First-principles data

Pb3Ga4Al6GeO20 in C2/m by DFT-r2SCAN => bulk modulus 123 GPa
InGa2N3 in Cc by r2SCANh => theoretical band gap 2.04 eV
CuBe18BSe16S4 in P-42m by DFT-HSE06 => density 4.11 g/cm³, energy above competing phases 15 meV/atom
Al3BiIn2Sb4 in R3m by HSE06+D3 => volume 30.7 Å³ per atom
LiCa4Al6Ge6 in Im-3m by DFT-r2SCAN => formation energy -0.30 eV per atom
NaCaBi in F-43m by DFT-r2SCAN => formation energy -0.83 eV per atom
LiGeNbO5 in P21/c, (10-1) surface by r2SCAN+rVV10 => surface energy 1.08 J/m²
N2WZn in R3m by DFT-r2SCAN => volume 10.6 Å³ per atom
MgHf3N4 in Pm-3m by r2SCAN, from the Fermi surface => mean plasma frequency 6.71 eV
As2Ru2Zn in P-4c2 by DFT-HSE06 => formation energy -0.36 eV per atom
Au2La2Pd15 in R-3m, (10-11) facet by DFT-r2SCAN => surface energy 1.43 J/m²
B6PdTi4 in P-6m2 by DFT-r2SCAN => density 5.53 g/cm³, energy above competing phases 42 meV/atom, cohesive energy 6.43 eV/atom, states at Fermi level 0.48 per eV per atom
Mo3Fe2CuN in Fd-3m by DFT-r2SCAN => formation energy -0.08 eV per atom
Li16O7 in Fm-3m by DFT-r2SCAN => shear modulus 63 GPa, Young's modulus 147 GPa
GePSbSe in R3m, (0001) facet by r2SCAN+rVV10 => surface energy 0.20 J/m²
Be7Si2V3 in R3m by DFT-r2SCAN => density 3.81 g/cm³, energy above competing phases 89 meV/atom, cohesive energy 4.42 eV/atom, states at Fermi level 0.33 per eV per atom